Computed values

formula, symmetry, system, method, remark, on-site IFC of Mg (isotropic) [eV/Å²]
zinc-blende InAs, F-43m, "Mg on In's site, charge -1", DFT (PBEsol), the host's gap nearly or wholly closes in this functional, 5.8